DFT results

According to r²SCAN, the orthorhombic IrPt3Si2 (212) surface [Pmmm] has a workfunction of 5.2 eV.

According to GGA-PBEsol, the triclinic CsRbPdGe2 (001) surface [P-1] has a workfunction of 1.6 eV.

At the r²SCAN level, the (10-1) surface of Ti2GeSi3 [C2] shows a workfunction of 4.3 eV.

According to r²SCAN, the Sc2PbC MAX phase (10-13) surface has a workfunction of 3.8 eV.

At the r²SCAN level, the (22-1) surface of Co3Ni2Ga [C2/m] shows a workfunction of 4.9 eV.

According to r²SCAN, the tetragonal RhIrP (110) surface [P4/nmm] has a workfunction of 5.0 eV.

According to r²SCAN, the hexagonal Ti8P9 (10-12) surface [P6_3/mmc] has a workfunction of 4.4 eV.

According to r2SCAN+rVV10, the (10-12) surface of Sr5Bi3 [P63/mcm] has a workfunction of 3.1 eV.

At the r²SCAN level, the monoclinic Ti2GaGeC (10-2) surface [P2_1/m] shows a workfunction of 4.4 eV.

According to r²SCAN, the cubic Ni2AlSi (110) surface [Fm-3m] (nonmagnetic calculation) has a workfunction of 4.8 eV.

According to r²SCAN, the (211) surface of Tl2Mn2O7 [Fd-3m] has a workfunction of 5.5 eV.

According to r²SCAN, the (001) surface of Ni5AlP [P4/mmm] (no spin) has a workfunction of 5.1 eV.